clean (0001) surface of ruthenium versus AlN(0001) with 3/4 ML of NH2 and 1/4 ML of NH3 bound atop the surface Al atoms, initial uptake of tricarbonyl(trimethylenemethane)ruthenium after the inhibitor butylphosphonic acid (100 Pa; a layer with a one-molecule gap in each cell wherever it stays), 10 Pa precursor partial pressure by transition-state theory on r²SCAN+rVV10 (no better than guessing on published processes) (remark: this method missed its lab check on sticking probabilities; first steps on ideal surfaces, not a film's selectivity; this approach missed its lab check on selectivity; uptake on AlN may be too low; uptake on Ru(0001) is rough) => log10 of the relative uptake rate on Ru(0001) versus AlN at 150 °C -3.5, log10 of the relative uptake rate on Ru(0001) versus AlN at 250 °C -3.1